Calculated properties

Within r2SCAN+rVV10, La₂BiS₅ (P-1, no. 2) is found to have a volume per atom of 24.9 Å³ per atom.